Simulation summary

(101) surface of α-cristobalite SiO2 with 4.9 Q³ silanols/nm², band of the O-H stretch of weakly hydrogen-bonded OH bonded to Si (one mode per cell) at the reacting site before the step O-SiMe3* + MgCp2 → O-Mg(C5H5)* + Si(C5H5)Me3 (earlier: SiMe3(NMe2) binds at O-H and loses NMe2 as HNMe2), 1.6 nm² cell | rev-vdW-DF2 (remark: such values missed their lab check in r2SCAN+rVV10) | band position (harmonic approximation): 3618 cm^-1